Compound; Space group; System; Theory; Energy relative to the unstrained cell [meV/atom]; Mean in-plane stress, positive in tension [GPa]
Al2NP; R3m; -3.6% biaxial strain in the (0001) plane, other dimensions held; DFT (LDA); 32.32; -9.746